Computed values

We ran HSE06 + SOC on Ge/MgS on MgS0.6875Se0.3125(110) and found that its valence band discontinuity ΔEv (positive if higher in the first layer) is 3.26 eV, its computed band gap Eg of the first layer is 0.429 eV and its computed band gap Eg of the second layer is 4.34 eV.
When BaSnO3/PbHfO3 on PbHfO3(001) is calculated with a dielectric-dependent hybrid + SOC, the valence band discontinuity ΔEv (positive if higher in the first layer) is -1.16 eV, the computed band gap Eg of the first layer is 3.13 eV and the computed band gap Eg of the second layer is 3.48 eV.
When the Y0.5La0.5InO3/SrSnO3 interface, coherently strained to (001)-oriented Sr0.5Pb0.5SnO3 is calculated with a dielectric-dependent hybrid + SOC, the valence band discontinuity ΔEv (positive if higher in the first layer) is 0.761 eV, the computed band gap Eg of the first layer is 4.78 eV and the computed band gap Eg of the second layer is 4.22 eV.
When the β-Ga1.75Al0.25O3/β-Al0.75In0.5Ga0.75O3 interface, coherently strained to (010)-oriented β-Al1.25In0.5Ga0.25O3 is calculated with a dielectric-dependent hybrid + SOC (remark: this method failed a lab check: barrier for holes), the valence band discontinuity ΔEv (positive if higher in the first layer) is -0.00127 eV.
We ran HSE06 + SOC on Al0.25Ga0.75N/Al0.6875Ga0.3125N on AlN(0001) (remark: this method failed a lab check: barrier for holes) and found that its valence band discontinuity ΔEv (positive if higher in the first layer) is 0.371 eV.
When the KTaO3/SrTiO3 interface, coherently strained to (001)-oriented Ba0.5Ca0.5TiO3 is calculated with a dielectric-dependent hybrid + SOC, the valence band discontinuity ΔEv (positive if higher in the first layer) is -0.517 eV, the computed band gap Eg of the first layer is 3.85 eV and the computed band gap Eg of the second layer is 3.45 eV.
When ZnS0.4375Te0.5625/GaAs on GaAs(110) is calculated with HSE06 + SOC, the valence band discontinuity ΔEv (positive if higher in the first layer) is -0.323 eV, the computed band gap Eg of the first layer is 2.04 eV and the computed band gap Eg of the second layer is 1.30 eV.
We ran a dielectric-dependent hybrid + SOC on the Ag0.5K0.5TaO3/AgTaO3 interface, coherently strained to (001)-oriented AgTaO3 and found that its valence band discontinuity ΔEv (positive if higher in the first layer) is -0.368 eV, its computed band gap Eg of the first layer is 3.58 eV and its computed band gap Eg of the second layer is 3.32 eV.
When the KNb0.5Ta0.5O3/KTaO3 interface, coherently strained to (001)-oriented SrTiO3 is calculated with a dielectric-dependent hybrid + SOC, the valence band discontinuity ΔEv (positive if higher in the first layer) is 0.0979 eV, the computed band gap Eg of the first layer is 3.38 eV and the computed band gap Eg of the second layer is 3.85 eV.
We ran a dielectric-dependent hybrid + SOC on the PbSnO3/LaLuO3 interface, coherently strained to (001)-oriented SrZr0.25Sn0.75O3 and found that its valence band discontinuity ΔEv (positive if higher in the first layer) is 0.174 eV, its computed band gap Eg of the first layer is 3.00 eV and its computed band gap Eg of the second layer is 6.57 eV.
We ran HSE06 + SOC on the Sn0.125Ge0.875/Si0.875Ge0.03125Sn0.09375 interface, coherently strained to (001)-oriented Ge0.96875Sn0.03125 and found that its valence band discontinuity ΔEv (positive if higher in the first layer) is 0.599 eV and its computed band gap Eg of the second layer is 0.504 eV.
When La0.5Bi0.5Ga0.5Y0.5O3/SrHfO3 on KTaO3(001) is calculated with a dielectric-dependent hybrid + SOC, the valence band discontinuity ΔEv (positive if higher in the first layer) is 1.28 eV, the computed band gap Eg of the first layer is 3.93 eV and the computed band gap Eg of the second layer is 6.31 eV.
We ran a dielectric-dependent hybrid + SOC on the Ba0.5Sr0.5Zr0.25Sn0.75O3/SrSnO3 interface, coherently strained to (001)-oriented KNbO3 and found that its valence band discontinuity ΔEv (positive if higher in the first layer) is 0.102 eV, its computed band gap Eg of the first layer is 5.29 eV and its computed band gap Eg of the second layer is 4.49 eV.
When the Ge/GaAs0.625P0.25Sb0.125 interface, coherently strained to (110)-oriented MgS is calculated with HSE06 + SOC, the valence band discontinuity ΔEv (positive if higher in the first layer) is 0.487 eV, the computed band gap Eg of the first layer is 0.713 eV and the computed band gap Eg of the second layer is 1.33 eV.
We ran a dielectric-dependent hybrid + SOC on the LaYO3/Sr0.5Ba0.5ZrO3 interface, coherently strained to (001)-oriented Sr0.5Ba0.5ZrO3 and found that its valence band discontinuity ΔEv (positive if higher in the first layer) is 0.301 eV, its computed band gap Eg of the first layer is 6.89 eV and its computed band gap Eg of the second layer is 5.50 eV.
We ran HSE06 + SOC on the GaAs/Ge interface, coherently strained to (110)-oriented GaAs and found that its valence band discontinuity ΔEv (positive if higher in the first layer) is -0.583 eV, its computed band gap Eg of the first layer is 1.30 eV and its computed band gap Eg of the second layer is 0.711 eV. In experiments on the interface of Ge with GaAs, the valence band offset is 0.55 eV (in size, film, (100) face, Ga-rich c(8x2) GaAs substrate, 22 A epitaxial Ge, XPS).